DFT results

Iodine incorporated on the sulfur sublattice (I_S) (site 3 of 3) in trigonal ordered WS1.5Se0.5 (P3m1) (1 in 12) was studied in rVV10, where its unit-cell edge length a equals 3.263 Å, its c-axis lattice parameter equals 13.01 Å, its average of the 3 shortest interatomic distances from the doping site equals 2.866 Å and its relative change in volume per atom equals 3.763 %. Within DFT (PBEsol), silicon incorporated on the gallium sublattice (Si_Ga) in α-Ga2O3 (R-3c) (1 in 16) is found to have a unit-cell edge length a of 5.009 Å, a c-axis lattice parameter of 13.48 Å, an average of the 6 shortest interatomic distances from the doping site of 1.838 Å and a relative change in volume per atom of 0.288 %. Silicon incorporated on the phosphorus sublattice (Si_P) (site 1 of 2) in orthorhombic In2Ga2P3Sb (Amm2) (16.7% Si) was studied in DFT (PBEsol), where its unit-cell edge length a equals 4.130 Å, its unit-cell parameter b equals 8.046 Å, its c-axis lattice parameter equals 11.95 Å, its average of the 4 shortest interatomic distances from the doping site equals 2.502 Å and its relative change in volume per atom equals 0.268 %. Antimony incorporated on the molybdenum sublattice (Sb_Mo) (site 2 of 2) in δ-MoN (P6_3mc) (1 in 16) was studied in DFT (PBEsol), where its unit-cell edge length a equals 5.715 Å, its c-axis lattice parameter equals 5.707 Å, its average of the 6 shortest interatomic distances from the doping site equals 2.351 Å and its relative change in volume per atom equals 2.669 %.